At the r2SCAN level, Sr2Ge4Sb3As (space group Cm) shows an elastic Debye temperature of 251.2 K.
According to HSE06, TiAg2Sb (space group P4/mmm) has an elastic Debye temperature of 273.9 K.
At the PBEsol level, CoPdSi2 (space group Pmc21) shows an elastic Debye temperature of 476.6 K.
According to LDA, Cs2Pb2O3 (space group R-3m) has an elastic Debye temperature of 174.2 K.
At the PBEsol level, Cd2ZnSe2Te (space group P3m1) shows an elastic Debye temperature of 196.6 K.
According to AM05, Sr6Pb2SO (space group Fm-3m) has an elastic Debye temperature of 235.9 K.
At the PBEsol level, NbRu2 (space group I4/mmm) shows an elastic Debye temperature of 355.8 K.
According to PBEsol, Hf2ZrTiN4 (space group Pmm2) has an elastic Debye temperature of 604.0 K.